First-principles data

Compound	System	Functional	Remark	Result
amorphous InGaZnO4 with 6.9 OH per nm²	Zn atom (bonded to 2 C, and to O of the surface) of intact adsorbed ZnEt2, coverage 0.43 per nm²	HSE06 ΔSCF on r2SCAN+rVV10 geometries	its lab check passed, but had no case like this; one small patch, and a learned potential made the glass; the surface is metastable, as it has a lower form	Zn 2p3/2 relative binding energy (substrate line set to zero) 0.50 eV
tetragonal GeO<sub>2</sub>	palladium diffusing interstitially, path: the lowest for long-range travel along one line, charge +2	HSE06	not checked against measurements	lowest eigenvalue of the saddle-point elastic dipole tensor relative to the orientation-averaged ground state (positive for lattice expansion) -2.8 eV; intermediate principal component of the activation elastic dipole, saddle point minus orientation-averaged ground state (positive if it expands the crystal) 1.8 eV; max. principal value of the migration dipole tensor, transition state minus orientational average of the ground state (> 0 for expansion) 1.8 eV
amorphous In-Ga-Zn oxide (In:Ga:Zn = 5:1:3)	O atom (bonded to 3 In and 1 Zn; 3.10 Å from the defect) at an O vacancy holding one H (charge +1; as H on metal; the missing O was bonded to 3 In and 1 Zn; nearest metals Zn at 1.9 Å, In at 2.1 Å, In at 2.2 Å, In at 2.8 Å and Zn at 3.0 Å)	HSE06 on r2SCAN geometries	such values missed their lab check; a learned potential made the glass	¹⁷O quadrupolar coupling constant C_Q 2.53 MHz
substitutional carbon (C_Hf) near the interface in an amorphous HfO<sub>2</sub>-on-SiO<sub>2</sub> stack, both layers amorphous	a-SiO<sub>2</sub> side, 0.1 Å from interface 2, site with 7 O nearest neighbors	HSE06	one site in one model; includes a wider rearrangement of the stack; not converged with the cell's size; this method missed its lab check	Fermi level above the amorphous SiO<sub>2</sub> VBM at which charge states -2 and -4 have equal formation energy 5.22 eV; thermodynamic transition level (-2/-4), energy below the conduction band minimum of amorphous SiO<sub>2</sub> 2.26 eV
clean β-Si<sub>3</sub>N<sub>4</sub>(10-10) surface	C atom (in C5H7O2; bonded to 3 H and C; one of 2 alike) of reacted acetylacetone (enol) (split into C5H7O2 (on Si) and H (on N)), adsorption density 0.76 nm⁻²	HSE06 ΔSCF on r2SCAN+rVV10 geometries	not checked against measurements; other products may be lower; less sure, as electrons probably drifted into a level that the hole pulls down	core-level C 1s binding-energy shift relative to C bonded to 3 H and C in gaseous Hacac, a mean over 2 such atoms 0.14 eV
TiN(001)–amorphous Ta<sub>2</sub>O<sub>5</sub>–TiN(001) junction with O added at an areal density of 5.2 nm⁻²	O atom (bonded to 2 Ta at 1.90 to 2.05 Å with an angle of 130°; 1.8 Å from the defect's centre; 3.2 Å into the amorphous Ta2O5 from the electrode's outer plane) at an O vacancy (1.9 Å into the amorphous Ta2O5 from the electrode's outer plane) in a stack	LAK ΔSCF on r2SCAN geometries	atoms' shifts narrowly missed their lab check; one small model of the interface; a lower structure may be missing	O 1s chemical shift relative to the same atom in the absence of the defect 0.58 eV
amorphous Ga-Zn mixed oxide with a molar Ga-to-Zn ratio of 5:1	O atom (bonded to 3 Ga; 3.07 Å from the defect) at an O vacancy holding one H (charge -1; as H on metal; the missing O was bonded to 3 Ga; nearest metals Ga at 1.5 Å, Ga at 1.5 Å, Ga at 1.8 Å, Ga at 3.3 Å and Ga at 3.5 Å)	LAK on r2SCAN geometries	such values missed their lab check; a learned potential made the glass; metals trap two of the electrons	¹⁷O quadrupolar coupling constant C_Q 5.47 MHz
gas-phase reaction Mo(Me-amd)3 + H2 → MoH(Me-amd)2 + HMe-amd	Me-amd: N,N'-dimethylacetamidinato	PBE0-D3(BJ)	not checked against measurements	reaction entropy at 298 K and 1 bar 70 J/(mol K)